First-principles data

[PET-MAD-S 1.6 (machine-learned potential)] TiPdAlAs(100) slab [Pmn2₁, No. 31], 5.4 Å film: E_surf = 1.3 J m-2
[DFT-r2SCAN] PbFCl-type BaFCl, neutral F vacancy (V_F), 24-atom cell: net spin magnetization integrated over the cell = 0.999 μ_B, largest on-site spin moment = 0.031 μ_B
[SCAN] Si₈GeCSn₆ [Amm2, No. 38] (remark: doubtful: it includes the strain energy of another functional's geometry): mixing enthalpy with respect to Pmm2 Si₄GeSn₃ and Pmm2 Si₄CSn₃ = -5.155 meV per atom
[PBE+D3(BJ)] BaPb₃(0001) slab [R-3m, No. 166], 5.7 Å film: mean density of states in a window of roughly ±0.2 eV centred on EF = 0.443 states/eV per atom
[DFT-PBE] Mo5Ge3 [I4/mcm], As substituting for Ge (next to 2 Ge and 8 Mo), 16.7% As: mean density of states in a window of roughly ±0.4 eV centred on EF = 0.738 states/eV per atom
[DFT-PBE] Ga₂AlP₃ [P3m1, No. 156], neutral Ga vacancy (V_Ga) (site 2 of 2), 24-atom cell (remark: doubtful: the moment doesn't fit the electron count, so bands are partly filled on this k-mesh): net spin magnetization integrated over the cell = 0.839 μ_B, largest on-site spin moment = 0.180 μ_B
[HSE06@PBE] β-trigermanium tetranitride(0001) slab, 7.8 Å film: conduction band minimum below the vacuum level = 4.9 eV
[PET-OMat-S (machine-learned potential)] MgMn₆Al₃As₃ [P-6m2, No. 187]: Hill shear modulus = 70.81 GPa, aggregate Young's modulus Y (VRH) = 173.8 GPa, elastic modulus C11 = 234.7 GPa, elastic modulus C12 = 86.43 GPa, elastic modulus C13 = 26.74 GPa, elastic modulus C33 = 216.4 GPa
[DFT-PBEsol] 1T-platinum(IV) selenide, neutral Pt-on-Se antisite (Pt_Se), 27-atom cell, Pt-rich: formation energy E_f = 0.2 eV
[PBE+D3(BJ)] In6Te2Se3S [Cm]: E_f = -0.4 eV per atom
[RPBE] Si₆GeC₃Sn₂ [Cm, No. 8] (remark: doubtful): mean density of states in a window of roughly ±0.4 eV centred on EF = 0.102 states/eV per atom
[rev-vdW-DF2] rock-salt lead monoselenide, I substituting for Se (I_Se), 25% I: unit cell dimension a = 6.332 Å, ⟨d⟩ from the doped site to its 6 NNs = 3.228 Å, ΔV_atom/V_atom = 7.240 %